DFT results

| compound | space group | system | functional | remark | result |
|---|---|---|---|---|---|
| Sn₄TiS₅Se₅ | - | neutral sulfur-on-selenium antisite defect (site 5 of 5) in a sheet, 30-atom host supercell, chemical potentials taken from the elemental phases | GGA-PBEsol | doubtful: it relaxed to a cell whose proportions differ from the given one's by over 8% | energy of formation -0.20 eV |
| ZnCd₆Se₃Te₄ | Cm, monoclinic | antimony substitutional on tellurium (site 3 of 4), Sb doping level: 25% | SG4 | - | calculated E_gap (HOMO-LUMO) 0.000 eV |
| CaAuAl | P4/nmm | - | v2-sregTM | - | DOS within ~0.4 eV of E_F 0.455 states/eV per atom |
| zinc orthostannate | Cmmm, orthorhombic | (110)-oriented surface, film thickness 4.8 Å | SevenNet-0 (machine-learned potential) | - | surface energy 0.35 J/m^2 |
| scheelite-type YVO4 | I41/a | Ru substituting for V, 1 in 4 | r²SCAN | - | lattice constant a 5.054 Å; c lattice constant 11.15 Å; avg. dopant–NN distance (4 neighbors) 1.837 Å; relative change in volume per atom 0.540 % |
| galena (lead sulfide) | - | rhodium substitutional on lead, substituted fraction x = 1/16 | WC | - | calculated E_gap (HOMO-LUMO) 0.000 eV |
| SnKH | Ama2, orthorhombic | - | r²SCAN | - | electron effective mass m* 0.47 m_e |
| Ga₂IrSc | Cmcm, orthorhombic | (110)-oriented surface, film thickness 11.5 Å | rev-vdW-DF2 | doubtful: it includes the strain energy of another functional's geometry | surface energy 1.88 J/m^2 |
| Pt₉ZrMg₂ | P4/mmm, tetragonal | neutral magnesium-on-platinum antisite defect (site 1 of 4), supercell size: 24 atoms | WC | - | DOS within ~0.4 eV of E_F 0.605 states/eV per atom |
| Hg₂OCl | P1̄, triclinic | cadmium substitutional on mercury (2-fold site), substituted fraction x = 1/16 | HSE | - | calculated widest DOS gap near the Fermi level E_F 2.728 eV; calculated E_gap (HOMO-LUMO) 2.728 eV |
| Ga₂CuPt₄La | R3̄m, rhombohedral | (112̄0)-oriented surface, film thickness 10.6 Å | HSE | - | work function Φ 4.41 eV |
| ThZn4 | I4/mmm | - | GGA-PBEsol | - | DOS within ~0.4 eV of E_F 0.570 states/eV per atom |
| double perovskite FeCa₂SbO₆ | - | neutral iron-site vacancy, supercell size: 40 atoms | DD-RSH-CAM | not the ground state; doubtful | calculated widest DOS gap near the Fermi level E_F 2.737 eV |
| SnY₃C | Pm3̄m, cubic | cadmium substitutional on tin, substituted fraction x = 1/8 | GGA-PBEsol | - | substitution energy E_sub 1.24 eV |
| Ir₄Y₂Ge₃Si | P4̄m2, tetragonal | neutral iridium-site vacancy (site 1 of 3), supercell size: 30 atoms | HSE12s | - | DOS within ~0.4 eV of E_F 0.409 states/eV per atom |
| Al₄InAs₃Sb₂ | Cm, monoclinic | (010)-oriented surface, film thickness 4.2 Å | HSE | - | ionisation energy 5.75 eV |
| CrK₃H₆ | Fm3̄m, cubic | neutral potassium-site vacancy (6-fold site), 40-atom host supercell, chemical potentials taken from the elemental phases | HSE | doubtful: it includes the strain energy of another functional's geometry | energy of formation 2.87 eV |
| InNi₃Mg₂ | P6₃/mmc, hexagonal | neutral magnesium-on-indium antisite defect, supercell size: 36 atoms | r²SCAN | - | DOS within ~0.4 eV of E_F 0.659 states/eV per atom |
| NiPt₄RuSi₄ | Pm, monoclinic | - | HISS+SOC | - | calculated band-gap energy 0.00 eV |
| full-Heusler AlCo₂Mn | - | gold substitutional on cobalt, substituted fraction x = 1/16 | PET-OMat-S (machine-learned potential) | - | substitution energy E_sub 0.69 eV |
| HgAg₂GeSe₃Te | Cm, monoclinic | (010)-oriented surface, film thickness 12.6 Å | r²SCAN | - | ionisation energy 5.80 eV |
| InRh₇ | Fm3̄m, cubic | neutral rhodium-site vacancy (next to 2 In and 10 Rh), supercell size: 32 atoms | r²SCAN | - | average displacement of first-nearest-neighbor atoms away from the defect site -0.013 Å; largest displacement of a host atom 0.149 Å |
| Sc3Rh4Cu | R-3m | neutral Rh-on-Sc antisite (8-fold site), 32-atom cell | vdW-DF2 | - | DOS within ~0.4 eV of E_F 0.632 states/eV per atom |
| CuHf₂Ge | - | thin film exposing the (010) face, thickness t ≈ 8 Å (ordered-cell indices), Au substitution at the outermost Cu sites | HSE | - | work function Φ 4.10 eV |